low-density amorphous InGaZnO4 (5.53 g/cm³), Ga atom (bonded to 4 O at 1.83 to 1.88 Å), quenched sample no. 5, free of defects by r²SCAN (remark: such values missed their lab check; a learned potential made the glass) => gallium-71 quadrupolar coupling C_Q 13.6 MHz, quadrupole asymmetry parameter η 0.76